Simulation summary

| compound | symmetry | system | functional | remark | ionization energy [eV] |
|---|---|---|---|---|---|
| ZrSnS4 | P2/m | sheet, 1 layer | DFT (LDA) | - | 6.68 |
| silicon | - | (111) surface plane, d_slab = 9.5 Å, hydrogen termination | DFT-PBEsol | - | 4.80 |
| diaspore (HAlO2) | Pnma, orthorhombic | (010) surface plane, 7.1 Å thick | HSE06@PBE | - | 7.90 |
| Ba3In2O6 | I4/mmm, tetragonal | (101) surface plane, 4.1 Å thick | vdW-DF2 | - | 4.48 |
| Bi2InSbTe6 | Cm | sheet, 1 layer | DFT (LDA) | doubtful | 5.43 |
| BiSb5Te9 | Cm | sheet, 1 layer | PBE+D3(BJ) | - | 4.97 |
| monoclinic strontium zinc tungstate | - | (010) surface plane, 11.2 Å thick | DFT-PBEsol | - | 6.08 |
| Hg2STe | R3m, rhombohedral | (11-20) surface plane, 8.8 Å thick | r2SCAN+D3(BJ) | - | 5.39 |